Computed values

According to transition-state theory on RPBE with r2SCAN+rVV10's prefactor, Zr_1 on Cu(100) (remark: the same calculation in r2SCAN+rVV10 missed its lab check on barriers; the prefactor is assumed, and may be tenfold off) has a site-exchange rate per path with a top-layer atom, 25 °C of 13000 s⁻¹, a site-exchange rate per path with a top-layer atom, 100 °C of 620000 s⁻¹, a site-exchange rate per path with a top-layer atom, 250 °C of 5.1e+07 s⁻¹ and a site-exchange rate per path with a top-layer atom, 400 °C of 5.9e+08 s⁻¹.